Formula & Space group & Theory & Interband imaginary permittivity ε″ at 3 eV & Interband imaginary permittivity ε″ at 5 eV \\
\hline
Mg8ZnGa2 & Immm & r²SCAN & 9.1 & 1.3 \\